[r²SCAN] Ti8N3O2 (space group C2/m): density of states within about 0.4 eV of the Fermi level = 0.615 states/eV per atom